Computed values

We ran r²SCAN on the barium niobium tin oxide Ba₃Nb₂SnO₉ [P-3m1] and found that its crystal density is 6.824 g/cm^3, its nearest-neighbor distance averaged over all atoms is 2.220 angstrom, its unit-cell parameter a is 5.826 angstrom, its c is 7.123 angstrom, its average distance from Sn to its 6 nearest neighbors is 2.071 angstrom and its average distance from Nb to its 6 nearest neighbors is 2.053 angstrom.
We ran PBEsol on the (11-20) surface of platinum zinc aluminum silicide Pt₂Zn₄AlSi [P-6m2] (8.4 Å slab) and found that its theoretical band-gap energy is 0.0 eV.
We ran PBEsol on Cu₂CaSiSe₄ [I222] and found that its crystal density is 5.036 g/cm^3, its nearest-neighbor distance averaged over all atoms is 2.404 angstrom, its unit-cell parameter a is 6.523 angstrom, its b is 6.712 angstrom, its c is 7.700 angstrom and its average distance from Cu to its 2 nearest neighbors is 2.353 angstrom.
We ran HSE06 on a neutral missing Cd atom (site 4 of 4) in SnCd₄S₃Te₂ [Cm] (30-atom supercell, elemental reference states) (remark: doubtful: it includes the strain energy of another functional's geometry) and found that its formation energy is 0.8 eV.
We ran PBEsol on the (101) surface of Rb2TcCl2Br4 [I4/mmm] (11.7 Å film) and found that its vacuum work function is 5.1 eV.
When Pb2SnS2Te [P3m1] is calculated with HSE06, the unit-cell parameter a is 4.308 angstrom and the c is 21.11 angstrom.
When the (11-20) surface of sodium lithium lanthanum phosphide NaLi₂LaP₂ [P-3m1] (10.7 Å slab) is calculated with PBEsol, the γ_surf is 1.0 J/m^2.
We ran r²SCAN on the (110) surface of ScHfRhZn [P4mm] (4.6 Å film) and found that its nearest-neighbor distance averaged over all atoms is 2.644 angstrom, its film thickness (nucleus to nucleus) is 2.409 angstrom and its shortest interatomic contact is 2.535 angstrom.
We ran MGGAC on W2AlInO8 [Pmmm] and found that its density of states within about 0.4 eV of the Fermi energy is 0.285 states/eV per atom.
When ordered Ba₀.₅Sr₀.₅Ga₂Te₄ [C222] is calculated with PBEsol (remark: doubtful: the gap is so narrow that the bands may be inverted), the direction-averaged hole mass mh (harmonic mean) is 0.266 mₑ.
We ran PBEsol on the (100) surface of Fr2NbSeBr5 [I4mm] (3.8 Å film) and found that its E_vac − E_VBM is 5.9 eV.
We ran MS-PBEl on the (11-20) surface of magnesium nickel silicide Mg₂NiSi [P6₃/mmc] (4.1 Å slab) and found that its vacuum work function is 3.7 eV.
When the (010) surface of intermetallic KAu₃Sn₃ [Pmmn] (11.5 Å slab) is calculated with PBEsol, the vacuum work function is 4.1 eV.
When intermetallic Co₄NiCu₂ [R-3m] is calculated with PBEsol, the unit-cell parameter a is 2.462 angstrom, the c is 42.54 angstrom, the crystal density is 9.404 g/cm^3, the nearest-neighbor distance averaged over all atoms is 2.432 angstrom and the shortest interatomic contact is 2.409 angstrom.
When the (100) surface of intermetallic Ag₃CuIn [Pnma] (10.5 Å slab) is calculated with LDA, the vacuum work function is 4.6 eV.
When a substitutional Ba impurity at the Sr site (site 3 of 3) in SrSiO₃ (strontium metasilicate) [P-1] (substituted fraction x = 1/6) is calculated with PBEsol, the theoretical widest band gap in the vicinity of the Fermi level is 4.504 eV and the theoretical energy gap between occupied and unoccupied states is 4.504 eV.
We ran r2SCAN+SOC on V substituting for Pb (site 1 of 2) in NaIrPb2O6 [R3] (1 in 6) and found that its ΔE_sub is -4.4 eV.
We ran r2SCAN+SOC on neutral antisite Pt on the Nb sublattice (site 2 of 6) in intermetallic Nb₁₄RuPt [Cmmm] (supercell of 32 atoms) and found that its density of states within about 0.4 eV of the Fermi energy is 0.795 states/eV per atom.
When ordered WS₁.₄Se₀.₆ [Cm] is calculated with r2SCAN+D3(BJ), the V/N is 19 Å³ per atom.
When the (100) surface of intermetallic PuAl₄ [Imma] (4.4 Å slab) is calculated with r2SCAN+SOC (remark: not the ground state), the net magnetization is 1.2 μB/atom.
When a substitutional Zn impurity at the B site (next to 2 N) in B₅N₂P₂As [I-4m2] (substituted fraction x = 1/25) is calculated with r²SCAN, the unit-cell parameter a is 3.014 angstrom, the c is 21.59 angstrom, the average nearest-neighbor distance at the 2-coordinate dopant site is 2.006 angstrom and the volume change per atom is 1.747 %.
When neutral antisite P on the Ge sublattice in ordered ZrCuGe₀.₅Si₀.₅P [P-4m2] (32-atom supercell, elemental reference states) is calculated with HSE06 (remark: doubtful: it includes the strain energy of another functional's geometry), the formation energy is -0.5 eV.
When the (010) surface of TaYN₂O [Pmc2₁] (10.9 Å slab) is calculated with PBEsol, the electron affinity (EA) is 3.1 eV.
When the (100) surface of intermetallic Ag₂Sn [I4/mmm] (7.3 Å slab) is calculated with PET-OMat-S (machine-learned potential), the γ_surf is 0.6 J/m^2.